DFT results

At the r2SCAN meta-GGA level, a Zn atom (bonded to 4 O; 3.45 Å from the defect) at an O vacancy holding two H (charge 0; as two H on metals; the missing O was bonded to 2 In, 1 Ga and 1 Zn; nearest metals Zn at 2.1 Å, Ga at 2.1 Å, In at 2.2 Å, In at 2.3 Å and In at 3.4 Å) in amorphous In-Ga-Zn-O (In:Ga:Zn = 5:1:3) (remark: such values missed their lab check; a learned potential made the glass) shows a quadrupole coupling C_Q of ⁶⁷Zn of 25.9 MHz and a field-gradient asymmetry η of 0.74.
At the LAK on r2SCAN geometries level, a Zn atom (bonded to 4 O; 3.99 Å from the defect) at an O vacancy with one H 3.5 Å away (charge -1; as H on metal; the missing O was bonded to 1 In and 3 Zn; the metals nearest to the vacant site are Zn at 1.5 Å, Zn at 2.0 Å, Zn at 2.1 Å, In at 2.1 Å and In at 3.5 Å) in a-In-Zn-O (cation ratio In:Zn = 1:3) (remark: such values missed their lab check; a learned potential made the glass; it may ionize in a larger cell; metals trap two of the electrons, and in HSE06 such forms are almost never as stable as charge +1; the sign means little, as η is near 1) shows a quadrupole coupling C_Q of ⁶⁷Zn of 12.3 MHz.
At the LAK on r2SCAN geometries level, a Zn atom (bonded to 4 O; 3.80 Å from the defect) at an O vacancy holding one H (charge -1; as H on metal; the missing O was bonded to 1 Ga and 2 Zn; nearest metals Zn at 1.5 Å, Zn at 2.1 Å, Ga at 2.7 Å, Ga at 2.9 Å and Ga at 3.4 Å) in a-Ga-Zn-O (cation ratio Ga:Zn = 1:1) (remark: such values missed their lab check; a learned potential made the glass; metals trap two of the electrons) shows a quadrupole coupling C_Q of ⁶⁷Zn of -18.4 MHz.
At the HSE06 on r2SCAN geometries level, a Zn atom (bonded to 4 O; 3.36 Å from the defect) at an O vacancy holding one H (charge -1; as H on metal; the missing O was bonded to 4 Zn; nearest metals Zn at 1.6 Å, Zn at 1.7 Å, Zn at 1.7 Å, Zn at 2.2 Å and Zn at 3.5 Å) in amorphous Ga-Zn oxide (Ga:Zn = 1:5) (remark: such values missed their lab check; a learned potential made the glass; metals trap two of the electrons, and in HSE06 such forms are almost never as stable as charge +1) shows a quadrupole coupling C_Q of ⁶⁷Zn of -15.1 MHz.
At the HSE06 on r2SCAN geometries level, a Zn atom (bonded to 4 O; 3.70 Å from the defect) at an O vacancy (charge 0; the missing O was bonded to 2 In and 2 Zn; nearest metals Zn at 1.7 Å, In at 1.8 Å, In at 2.1 Å, Zn at 2.3 Å and Zn at 3.0 Å) in a-In-Zn-O (cation ratio In:Zn = 1:1) (remark: such values missed their lab check; a learned potential made the glass) shows a quadrupole coupling C_Q of ⁶⁷Zn of 23.9 MHz.
At the r2SCAN meta-GGA level, a Zn atom (bonded to 4 O; 2.28 Å from the defect) at interstitial H (charge -1; as a hydroxyl; nearest metals Zn at 2.3 Å, Ga at 2.6 Å, In at 2.7 Å, In at 2.7 Å and In at 2.8 Å) in amorphous In-Ga-Zn-O (In:Ga:Zn = 1:2:1) (remark: such values missed their lab check; a learned potential made the glass; metals trap two of the electrons, and in HSE06 such forms are almost never as stable as charge +1; includes a lasting rearrangement of the glass) shows a quadrupole coupling C_Q of ⁶⁷Zn of 16.2 MHz and a field-gradient asymmetry η of 0.42.
According to LAK on r2SCAN geometries, a Zn atom (bonded to 4 O; 2.72 Å from the defect) at an O vacancy holding two H (charge 0; as two H on metals; the missing O was bonded to 2 In and 1 Ga; nearest metals In at 1.8 Å, Ga at 2.0 Å, In at 2.9 Å, Zn at 3.1 Å and In at 3.3 Å) in amorphous In-Ga-Zn-O (In:Ga:Zn = 3:1:1) (remark: such values missed their lab check; a learned potential made the glass; includes a lasting rearrangement of the glass) has a quadrupole coupling C_Q of ⁶⁷Zn of 19.1 MHz.
According to r2SCAN meta-GGA, a Zn atom (bonded to 4 O; 3.15 Å from the defect) at interstitial H (charge +1; as a hydroxyl; nearest metals Zn at 2.4 Å, Zn at 2.4 Å, Zn at 2.5 Å, In at 2.8 Å and Ga at 2.8 Å) in amorphous In-Ga-Zn-O (In:Ga:Zn = 1:3:6) (remark: such values missed their lab check; a learned potential made the glass; includes a lasting rearrangement of the glass) has a quadrupole coupling C_Q of ⁶⁷Zn of 8.6 MHz and a field-gradient asymmetry η of 0.50.
According to LAK on r2SCAN geometries, a Zn atom (bonded to 3 O; to 4 O without the defect; 1.89 Å from the defect) at an O vacancy (charge 0; the missing O was bonded to 2 Ga and 1 Zn; nearest metals Ga at 1.5 Å, Ga at 1.6 Å, Zn at 1.9 Å, Ga at 3.5 Å and Zn at 3.5 Å) in amorphous In-Ga-Zn oxide (In:Ga:Zn = 1:3:2) (remark: such values missed their lab check; a learned potential made the glass) has a quadrupole coupling C_Q of ⁶⁷Zn of 27.5 MHz.
At the r2SCAN meta-GGA level, a Zn atom (bonded to 4 O; 3.96 Å from the defect) at an O vacancy (charge 0; the missing O was bonded to 4 Zn; nearest metals Zn at 1.7 Å, Zn at 1.7 Å, Zn at 1.8 Å, Zn at 2.4 Å and Zn at 3.2 Å) in a-In-Zn-O (cation ratio In:Zn = 1:5) (remark: such values missed their lab check; a learned potential made the glass) shows a quadrupole coupling C_Q of ⁶⁷Zn of 11.9 MHz and a field-gradient asymmetry η of 0.38.
At the r2SCAN meta-GGA level, a Zn atom (bonded to 4 O; 3.93 Å from the defect) at an O vacancy (charge 0; the missing O was bonded to 2 In and 2 Ga; nearest metals In at 1.9 Å, Ga at 2.1 Å, Ga at 2.2 Å, In at 2.4 Å and Zn at 2.9 Å) in amorphous In-Ga-Zn-O (In:Ga:Zn = 2:1:2) (remark: such values missed their lab check; a learned potential made the glass; it may ionize in a larger cell; the sign means little, as η is near 1) shows a quadrupole coupling C_Q of ⁶⁷Zn of 21.9 MHz and a field-gradient asymmetry η of 0.91.
According to LAK on r2SCAN geometries, a Zn atom (bonded to 4 O; 3.51 Å from the defect) at an O vacancy (charge 0; the missing O was bonded to 2 In and 2 Zn; nearest metals Zn at 1.6 Å, In at 1.9 Å, In at 2.4 Å, Zn at 2.6 Å and Ga at 3.3 Å) in amorphous In-Ga-Zn-O (In:Ga:Zn = 1:1:2) (remark: such values missed their lab check; a learned potential made the glass) has a quadrupole coupling C_Q of ⁶⁷Zn of -17.6 MHz.